Within r²SCAN, CuIr2O5 (space group Pc) is found to have a V/N of 10.4 Å3/atom.